{"formula": "Fm-3m Ag(110) on Ia-3 Sc2O3(110)", "xc": "r²SCAN+rVV10", "remark": "this method failed a lab check: work of separation", "ideal work of separation [J m-2]": 0.90}
{"formula": "Sr0.5Pb0.5SnO3–Sr0.5Ca0.5Hf0.25Ti0.75O3 heterointerface on NdScO3(001)", "xc": "a dielectric-dependent hybrid with spin–orbit coupling", "remark": "this method failed a lab check: barrier for electrons", "conduction-band edge of Sr0.5Ca0.5Hf0.25Ti0.75O3 above that of Sr0.5Pb0.5SnO3 [eV]": -0.024}